Simulation summary

Task: estimate the RPBE//rev-vdW-DF2 result for CH3CCHCCH3* → CH3CCHCCH2* + H* on Al-terminated θ-CuAl2(001) with 10.9 O/nm² preadsorbed (simulation cell of 1.46 nm² in the surface plane) (remark: the surface itself rearranges; the layer has a lower arrangement that the search missed; the barrier may be too high, as the path starts above the reactants' lowest state; the layer rearranges into a higher form than its reference, and a lower one may exist; may include a further rebuilding of the surface).
Answer: Ea from the adsorbed reactant 2.38 eV

Q: What does r2SCAN+rVV10//rev-vdW-DF2 give for SiCl3N(C(CH3)(NCH3))(CH3)* → SiCl2N(C(CH3)(NCH3))(CH3)* + Cl* on the Ni-terminated δ-Ni2Si(100) surface (b < a < c) (remark: the same calculation in rev-vdW-DF2 missed its lab check; a lower, chelated state may have been missed; DFT didn't follow the whole path)?
A: The Ea from the adsorbed reactant is 0.32 eV.

Task: estimate the r2SCAN+rVV10//rev-vdW-DF2 result for the reaction SiH4* → SiH3* + H* on Rh(111) precovered with 1.3 acac per nm² (1.57 nm² cell, acac: acetylacetonate) (remark: the same calculation in rev-vdW-DF2 missed its lab check on clean surfaces' barriers; it may split as it lands; the path may rise further; only an estimate, as no saddle converged; the slab's lower magnetic state isn't used; further bonds break past the saddle).
Answer: Ea from the adsorbed reactant 0.00 eV

Task: estimate the optB88-vdW//rev-vdW-DF2 result for splitting of chemisorbed SiCl2F2 into adsorbed SiCl2F and a fluorine adatom on Si-terminated Mo5Si3(110) (remark: the same calculation in rev-vdW-DF2 missed its lab check).
Answer: Ea from the adsorbed reactant 0.99 eV and apparent activation barrier, referenced to the gas-phase reactant 0.55 eV

Task: estimate the r2SCAN+rVV10//rev-vdW-DF2 result for C2H5(ads) → CH3CH(ads) + H(ads) on NiSi(111) with mixed Ni/Si termination (remark: the same calculation in rev-vdW-DF2 missed its lab check; the barrier may be too low, as DFT didn't follow the whole path).
Answer: Ea from the adsorbed reactant 1.38 eV

Task: estimate the rev-vdW-DF2 result for the surface reaction N2H4(a) → NH2NH(a) + H(a) on the N termination of ε-TaN(10-11) (remark: this method missed its lab check).
Answer: Ea from the adsorbed reactant 0.51 eV and apparent activation barrier, referenced to the gas-phase reactant -1.52 eV

Task: estimate the optB88-vdW//rev-vdW-DF2 result for the surface reaction Hacac(ads) → acac(ads) + H(ads) on Mo(110) (Hacac: acetylacetone (enol), acac: acetylacetonate) (remark: the same calculation in rev-vdW-DF2 missed its lab check).
Answer: Ea from the adsorbed reactant 0.56 eV and apparent activation barrier, referenced to the gas-phase reactant -1.89 eV

Q: What does rev-vdW-DF2 give for the reaction CHCHCHCHC* → CHCHCCHC* + H* on Co(0001) (remark: this method missed its lab check)?
A: The Ea from the adsorbed reactant is 0.57 eV.

Task: estimate the RPBE//rev-vdW-DF2 result for the reaction CH3CHCH* → CH2CHCH* + H* on Si-terminated NiSi2(111).
Answer: Ea from the adsorbed reactant 1.36 eV

Task: estimate the r2SCAN+rVV10//rev-vdW-DF2 result for decomposition of adsorbed CH2CCH to adsorbed CH2C and adsorbed CH on N/Ti-terminated TiN(100) (remark: the same calculation in rev-vdW-DF2 missed its lab check).
Answer: Ea from the adsorbed reactant 2.10 eV

Task: estimate the RPBE//rev-vdW-DF2 result for the reaction H2* → 2 H* on Ru(10-11) (remark: it probably has a faster way to split).
Answer: Ea from the adsorbed reactant 0.04 eV and apparent activation barrier, referenced to the gas-phase reactant -0.28 eV

Q: What does r2SCAN+rVV10//rev-vdW-DF2 give for SiF4* ⟶ SiF3* + F* at the Si-terminated (011) facet of PtSi (lattice constants b < a < c) (remark: the same calculation in rev-vdW-DF2 missed its lab check)?
A: The Ea from the adsorbed reactant is 0.85 eV and the apparent activation barrier, referenced to the gas-phase reactant is 0.57 eV.

Q: What does r2SCAN+rVV10//rev-vdW-DF2 give for C2H2* → 2 CH* on Si/Ti-terminated Ti5Si3(0001) (remark: the same calculation in rev-vdW-DF2 missed its lab check; run without spin, with rev-vdW-DF2's change with spin added; the program warned about an electronic state; the saddle has no imaginary mode on a rigid slab; the barrier may be too low, as DFT didn't follow the whole path)?
A: The Ea from the adsorbed reactant is 1.89 eV.

Task: estimate the r2SCAN+rVV10//rev-vdW-DF2 result for dissociation of adsorbed SiCl2I into SiCl2* and I* on Si-terminated C54 TiSi2(111) (remark: the same calculation in rev-vdW-DF2 missed its lab check).
Answer: Ea from the adsorbed reactant 0.08 eV

Q: What does r2SCAN+rVV10//rev-vdW-DF2 give for Al(C2H5)3F(ads) → Al(C2H5)3(ads) + F(ads) on RhAl(110) with mixed Al/Rh termination (remark: the same calculation in rev-vdW-DF2 missed its lab check; a bond is so stretched that an adsorbate may be little more than its pieces; the top lies below the separated reactants or products)?
A: The Ea from the adsorbed reactant is 0.52 eV.

Task: estimate the optB88-vdW//rev-vdW-DF2 result for the reaction Al(CH3CH(CH2)CH3)2(N(CH3)2)* → Al(CH3CH(CH2)CH3)2* + N(CH3)2* on Al/Sc-terminated Al3Sc(111) (remark: the same calculation in rev-vdW-DF2 missed its lab check).
Answer: Ea from the adsorbed reactant 0.70 eV and apparent activation barrier, referenced to the gas-phase reactant -1.41 eV